Ge dangling bond (backed by two Ge and one O) with P in place of the Ge near the interface of Al2O3 on Ge(001), 0.8 Å into the Ge from interface 1, the upper (001) face of Ge against Al2O3 by r2SCAN (remark: one site in one model; not checked against measurements) -> passivation reaction energy (negative if exothermic) exchanging atoms with black P and Ge (Fermi level at mid-gap of Ge) -0.32 eV